Within PET-MAD-S 1.6 (machine-learned potential), AgCuAl [P3m1] is found to have a formation enthalpy of 0.01 eV per atom.
Li₂TaNbO₆ [R3] was studied in MACE-MPA-0+D3(BJ) (machine-learned potential), where its formation enthalpy equals -2.81 eV per atom.
Within PET-MAD-S 1.6 (machine-learned potential), a sheet of TaNbSn4Se12 is found to have a formation enthalpy of -0.54 eV per atom.
Within PBE, CsPbBr₂Cl [P4/mmm] is found to have a formation enthalpy of -1.45 eV per atom.
Within PBEsol, MoGe [P2₁3] is found to have a formation enthalpy of -0.20 eV per atom.
FePtNi [P3m1] was studied in PBEsol, where its formation enthalpy equals -0.04 eV per atom.
A sheet of alpha-SnSe (1 layer) was studied in PET-MAD-S 1.6 (machine-learned potential) (remark: doubtful: it includes the strain energy of another functional's geometry), where its formation enthalpy equals -0.35 eV per atom.
A sheet of Ga₃SeS₂ [C2/m] (1 layer) was studied in PBEsol+D3 (remark: doubtful: it includes the strain energy of another functional's geometry), where its formation enthalpy equals -0.61 eV per atom.
Th₂Al [I4/mcm] was studied in PBEsol, where its formation enthalpy equals -0.21 eV per atom.
Within r2SCAN, Hf4ZrSe10 [P-3m1] (remark: doubtful: it includes the strain energy of another functional's geometry) is found to have a formation enthalpy of -1.56 eV per atom.
Within LAK, La₈O₈TeSSe₂ [C2/m] (remark: doubtful: it includes the strain energy of another functional's geometry) is found to have a formation enthalpy of -3.38 eV per atom.
Within PBEsol, GeBiSbTe₄ [C2/m] is found to have a formation enthalpy of -0.02 eV per atom.
Within TPSS, Ga3Al5Sb2As6 [Cm] (remark: doubtful: it includes the strain energy of another functional's geometry) is found to have a formation enthalpy of -0.34 eV per atom.
Within LDA, NbSnS4 [P2/m] (remark: doubtful: it includes the strain energy of another functional's geometry) is found to have a formation enthalpy of -0.79 eV per atom.
Within LDA, MgSnSiO₅ [Amm2] (remark: doubtful: it includes the strain energy of another functional's geometry) is found to have a formation enthalpy of -2.58 eV per atom.
InGaAlAs₃ [Cm] was studied in revPBE (remark: doubtful: it includes the strain energy of another functional's geometry), where its formation enthalpy equals -0.35 eV per atom.